Calculated properties

DFT-r2SCAN predicts that MnW6O12 in R-3 (remark: the magnetic order is undecided) has a largest atom-resolved magnetic moment of 4.12 μB, a magnetization of 0.25 T and an energy by which FM order is favored over the best competing order of -4 meV per magnetic atom.

SCAN gives Bi4Mn6O19 in I23, no. 197 a largest atom-resolved magnetic moment of 2.31 μB, a magnetization of 0.58 T, a magnitude of the spin polarization at the Fermi level of 100 % and an energy by which FM order is favored over the best competing order of 22 meV per magnetic atom.

DFT-r2SCAN predicts that V3Pd in P4/nmm, no. 129 has a largest atom-resolved magnetic moment of 1.24 μB, a magnetization of 0.00 T, a magnitude of the spin polarization at the Fermi level of 0.00 % and an energy by which FM order is favored over the best competing order of -20 meV per magnetic atom.

DFT-r2SCAN gives Mn9Fe11Ge12 in C2/m, no. 12 a largest atom-resolved magnetic moment of 3.50 μB, a magnetization of 0.56 T, a magnitude of the spin polarization at the Fermi level of 19 % and an energy by which FM order is favored over the best competing order of -25 meV per magnetic atom.

r2SCAN+rVV10 predicts that Bi23MoAs8Te24 in Cm, no. 8 has a largest atom-resolved magnetic moment of 2.18 μB, a magnetization of 0.00 T and an energy by which FM order is favored over the best competing order of -1 meV per magnetic atom.

DFT-r2SCAN gives K4Mn15S21 in C2/m, no. 12 (remark: the magnetic order is undecided) a largest atom-resolved magnetic moment of 4.24 μB, a magnetization of 0.56 T, a magnitude of the spin polarization at the Fermi level of 69 % and an energy by which FM order is favored over the best competing order of -5 meV per magnetic atom.

r2SCAN+U+rVV10 predicts that NaCrF6 in P-1, no. 2 (remark: the magnetic order is undecided) has a largest atom-resolved magnetic moment of 0.86 μB, a magnetization of 0.11 T and an energy by which FM order is favored over the best competing order of 0.4 meV per magnetic atom.

DFT-r2SCAN gives HfAu2 in I4/mmm (remark: the magnetic order is undecided) a largest atom-resolved magnetic moment of 0.09 μB, a magnetization of 0.04 T, a magnitude of the spin polarization at the Fermi level of 27 % and an energy by which FM order is favored over the best competing order of 4 meV per magnetic atom.

DFT-r2SCAN gives Co3RuPd2 in P4mm, no. 99 a largest atom-resolved magnetic moment of 2.13 μB, a magnetization of 1.23 T, a magnitude of the spin polarization at the Fermi level of 33 % and an energy by which FM order is favored over the best competing order of 6 meV per magnetic atom.

DFT-r2SCAN gives gadolinium orthoaluminate in Pnma, no. 62 a largest atom-resolved magnetic moment of 6.86 μB, a magnetization of 0.00 T and an energy by which FM order is favored over the best competing order of -3 meV per magnetic atom.

DFT-r2SCAN predicts that RuTaO4 in I41md (remark: the magnetic order is undecided) has a largest atom-resolved magnetic moment of 0.59 μB, a magnetization of 0.17 T, a magnitude of the spin polarization at the Fermi level of 100 % and an energy by which FM order is favored over the best competing order of 1 meV per magnetic atom.

r2SCAN+rVV10 predicts that Co4GaGeAs2 in Pm, no. 6 has a largest atom-resolved magnetic moment of 1.00 μB, a magnetization of 0.00 T and a magnitude of the spin polarization at the Fermi level of 0.00 %.